Calculations on an O atom (bonded to 1 In, 1 Ga and 1 Zn; 2.77 Å from the defect) at an O vacancy holding one H (charge +1; as H on metal; the missing O was bonded to 1 In, 1 Ga and 2 Zn; nearest metals Ga at 1.9 Å, Zn at 2.0 Å, In at 2.1 Å, Zn at 2.6 Å and Ga at 3.5 Å) in InGaZnO4 quenched into the amorphous state at 270 K ps⁻¹ with r2SCAN (remark: such values missed their lab check; a learned potential made the glass; the sign means little, as η is near 1) yield a quadrupole coupling C_Q of ¹⁷O of 4.57 MHz and a field-gradient asymmetry η of 0.96.